Within r²SCAN on HSE06 geometries, B on Ga's site next to a vacancy of Ga in zinc-blende GaAs (F-43m) (charge 0, spin 3/2, about Cs symmetry, nucleus: As with 3 Ga at 2.45 to 2.46 Å, 4.33 Å from the atom with the most spin) (remark: the ground state is unsure; rough, as it's sensitive to the k-mesh) is found to have a ⁷⁵As nuclear quadrupole coupling constant of 104 MHz.